DFT results

compound  symmetry  functional  remark  formation energy from the elements [eV/atom]
cubic Ca6SnSe2S6  Fm-3m, cubic  r²SCAN  -  -2.02
hexagonal Nb4C2SiSn  P-6m2, hexagonal  PBEsol  -  -0.59
cubic Al4P3N  P-43m, cubic  HSE06  doubtful: it includes the strain energy of another functional's geometry  -0.73
tetragonal Hf2CB  P4/nmm, tetragonal  PBEsol  -  -0.72
hexagonal Ti3AuN  P63/mmc, hexagonal  AM05  doubtful: it includes the strain energy of another functional's geometry  -1.00
tetragonal Ca3AuSn2  P4/mmm, tetragonal  r²SCAN  -  -0.73
SrLiSb  P-6m2  optB88-vdW  -  -0.92
monoclinic Zr4Si3Ge5  Cm, monoclinic  PBEsol  -  -0.71
Ag2HgPbS2Te2  Fmm2  PET-OMAD-S (machine-learned potential)  -  -0.06
Ga2AlBSb4  P3m1  r²SCAN  -  0.04
trigonal Be4CdZn3S8  P3m1, trigonal  PET-MAD-S 1.6 (machine-learned potential)  -  -1.04
tetragonal MgZnCdHgSe4  I-4, tetragonal  LDA  -  -0.64